rhenium (P6$_3$/mmc), freestanding 1.9 nm (10$\bar{1}$1) film, 18-atomic-layer slab, Re-terminated on both sides with an unrelaxed first interlayer spacing of 0.35 Å by RPBE on rescaled r²SCAN geometries => density of states at the Fermi level 0.895 states/(eV atom)
tantalum (Im$\bar{3}$m), Mo randomly substituted for Ta, 6.0 defects per 100 lattice sites by LDA on PBEsol geometries => density of states at the Fermi level 1.1 states/(eV atom)
AlPt (P2$_1$3), anti-site disordering, degree of long-range order η = 0.00, 1 for perfect order, 0 for a random alloy by LDA on PBEsol geometries (remark: the lattice partly rebuilt itself on relaxing; a cell changed shape, which a film might not allow; not fully relaxed) => density of states at the Fermi level 0.32 states/(eV atom), ΔE per atom with respect to the ideal crystal 0.271 eV/atom
platinum (Fm$\bar{3}$m), freestanding 0.68 nm (111) film, 3 layers of atoms, upper face decorated with ordered oxygen adatoms at an areal density of 7.5 nm⁻² by GGA-PBEsol => Fermi-level DOS normalized per conductor atom 1.30 states/(eV atom)
Ru$_{50}$W$_{50}$ in the amorphous state, quenched from the melt by GGA-PBEsol (remark: a learned potential made the glass) => density of states at the Fermi level 0.84 states/(eV atom)
palladium monosilicide (Pnma), free-standing [001] NW (diameter 0.93 nm), 28 atoms per unit cell, composition Pd$_{14}$Si$_{14}$ by PBEsol + non-self-consistent spin-orbit coupling on rescaled r²SCAN geometries (remark: partly reconstructed from the ideal cut) => density of states at the Fermi level 0.228 states/(eV atom)
ScAl$_2$ (Fd$\bar{3}$m), free-standing [110] NW (diameter 0.62 nm), 9 atoms per unit cell, composition Al$_6$Sc$_3$ by PBEsol on rescaled r²SCAN geometries (remark: functionals differ widely on its moments) => density of states at the Fermi level 0.771 states/(eV atom)
nickel (Fm$\bar{3}$m), free-standing [111] NW (diameter 0.56 nm), 14 atoms per period by GGA-PBEsol (remark: a lower magnetic state may have been missed) => density of states at the Fermi level 2.61 states/(eV atom)